- Gd3ScO6 (R-3, no. 148), temperature: 300: hybrid DFT (HSE06) share of the heat-carrying phonons' scattering that is by four-phonon collisions at 300 K by the Boltzmann equation in HSE06 2.6 %, free path beyond which half of the heat is carried at 300 K by the Boltzmann equation in HSE06 124.2 nm
- Ca3MnO4 (R-3m, no. 166), temperature: 300: hybrid DFT (HSE06) share of the heat-carrying phonons' scattering that is by four-phonon collisions at 300 K by the Boltzmann equation in HSE06 19.0 %, free path beyond which half of the heat is carried at 300 K by the Boltzmann equation in HSE06 6.2 nm
- Gd3CuO6 (P-1), temperature: 300: hybrid DFT (HSE06) share of the heat-carrying phonons' scattering that is by four-phonon collisions at 300 K by the Boltzmann equation in HSE06 14.1 %, free path beyond which half of the heat is carried at 300 K by the Boltzmann equation in HSE06 22.8 nm
- SrCu3Mn4O12 (Im-3): hybrid DFT (HSE06) share of the heat-carrying phonons' scattering that is by four-phonon collisions at 300 K by the Boltzmann equation in HSE06 3.5 %
- Ni2V4O9 (Cc, no. 9), temperature: 300: hybrid DFT (HSE06) share of the heat-carrying phonons' scattering that is by four-phonon collisions at 300 K by the Boltzmann equation in HSE06 2.9 %, free path beyond which half of the heat is carried at 300 K by the Boltzmann equation in HSE06 47.4 nm
- cobalt chromite spinel, temperature: 300: hybrid DFT (HSE06) share of the heat-carrying phonons' scattering that is by four-phonon collisions at 300 K by the Boltzmann equation in HSE06 3.2 %, free path beyond which half of the heat is carried at 300 K by the Boltzmann equation in HSE06 209.6 nm
- CuGeAsSe (Pmn21, no. 31), temperature: 300: hybrid DFT (HSE06) share of the heat-carrying phonons' scattering that is by four-phonon collisions at 300 K by the Boltzmann equation in HSE06 13.1 %, free path beyond which half of the heat is carried at 300 K by the Boltzmann equation in HSE06 163.5 nm
- Mg2GaCr3S8 (R-3m), temperature: 300: hybrid DFT (HSE06) share of the heat-carrying phonons' scattering that is by four-phonon collisions at 300 K by the Boltzmann equation in HSE06 4.6 %, free path beyond which half of the heat is carried at 300 K by the Boltzmann equation in HSE06 128.1 nm
- Ge2Te3 (P-31m): HSE06+D3 share of the heat-carrying phonons' scattering that is by four-phonon collisions at 300 K by the Boltzmann equation in HSE06 5.9 %, free path beyond which half of the heat is carried at 300 K by the Boltzmann equation in HSE06 23.7 nm
- mercury telluride (F-43m, no. 216), temperature: 300: hybrid DFT (HSE06) share of the heat-carrying phonons' scattering that is by four-phonon collisions at 300 K by the Boltzmann equation in HSE06 60.6 %, free path beyond which half of the heat is carried at 300 K by the Boltzmann equation in HSE06 131.5 nm
- LuWO4 (P2/c), temperature: 300: hybrid DFT (HSE06) share of the heat-carrying phonons' scattering that is by four-phonon collisions at 300 K by the Boltzmann equation in HSE06 5.9 %, free path beyond which half of the heat is carried at 300 K by the Boltzmann equation in HSE06 26.4 nm
- LuMoO4 (C2/c, no. 15), temperature: 300: hybrid DFT (HSE06) share of the heat-carrying phonons' scattering that is by four-phonon collisions at 300 K by the Boltzmann equation in HSE06 5.0 %, free path beyond which half of the heat is carried at 300 K by the Boltzmann equation in HSE06 32.2 nm
- GdRhTe (F-43m), temperature: 300: hybrid DFT (HSE06) share of the heat-carrying phonons' scattering that is by four-phonon collisions at 300 K by the Boltzmann equation in HSE06 13.6 %, free path beyond which half of the heat is carried at 300 K by the Boltzmann equation in HSE06 24.6 nm
- Zn4B6O12Se (I-43m): hybrid DFT (HSE06) share of the heat-carrying phonons' scattering that is by four-phonon collisions at 300 K by the Boltzmann equation in HSE06 3.7 %
- BiSbSeBr (R-3m, no. 166): HSE06+D3 share of the heat-carrying phonons' scattering that is by four-phonon collisions at 300 K by the Boltzmann equation in HSE06 13.2 %, free path beyond which half of the heat is carried at 300 K by the Boltzmann equation in HSE06 15.7 nm
- CuNiMnO4 (P4322, no. 95), temperature: 300, grain: 20: hybrid DFT (HSE06) share of the heat-carrying phonons' scattering that is by four-phonon collisions at 300 K by the Boltzmann equation in HSE06 2.9 %, free path beyond which half of the heat is carried at 300 K by the Boltzmann equation in HSE06 15.5 nm